Q: What does HSE06 defect energies in mass action give for 4H-SiC, doped with 10^18.35 cm⁻³ Al, grown at 1700 °C with anion share 1?
A: The log₁₀ of the free-hole density nh in cm⁻³ is 17.30, the compensating charge density (log10 of the value in cm⁻³) is 12.72 and the chemical potential excess over saturation is -0.955 eV.